Calculations on amorphous Zr39La22Si20Y19 oxide with r2SCAN with HSE06's shift (remark: a learned potential made the glass) yield a computed E_Tauc of 5.46 eV and a refractive index at a wavelength of 633 nm of 1.998. With r2SCAN with HSE06's shift, we obtain for amorphous 45.9SiO₂-36.5TiO₂-17.6Nb₂O₅ (mol%) (remark: a learned potential made the glass) a computed E_Tauc of 4.44 eV and a refractive index at a wavelength of 633 nm of 1.897. With r2SCAN with HSE06's shift, we obtain for a-In₇Ge₁₅As₁₂Se₆₆ (remark: a learned potential made the glass; this method failed a lab check: Tauc gap, between like materials) a computed E_Tauc of 1.68 eV. Calculations on amorphous 67.5GeO₂-32.5Nb₂O₅ (mol%) with r2SCAN with HSE06's shift (remark: a learned potential made the glass) yield a computed E_Tauc of 4.66 eV and a refractive index at a wavelength of 633 nm of 1.773. Calculations on amorphous 57.6Y₂O₃-30.5ZrO₂-11.9Ta₂O₅ (mol%) with r2SCAN with HSE06's shift (remark: a learned potential made the glass) yield a computed E_Tauc of 5.14 eV and a refractive index at a wavelength of 633 nm of 2.037. Calculations on amorphous 74HfO₂·26TiO₂ with r2SCAN with HSE06's shift (remark: a learned potential made the glass) yield a computed E_Tauc of 4.23 eV and a refractive index at a wavelength of 633 nm of 2.184. Calculations on a-Ga₁₅Ge₃₀Se₅₅ with r2SCAN with HSE06's shift (remark: a learned potential made the glass; this method failed a lab check: Tauc gap, between like materials) yield a computed E_Tauc of 1.20 eV. With r2SCAN with HSE06's shift, we obtain for amorphous 56.9Al₂O₃-37.4HfO₂-5.7Nb₂O₅ (mol%) (remark: a learned potential made the glass) a computed E_Tauc of 4.56 eV and a refractive index at a wavelength of 633 nm of 1.857.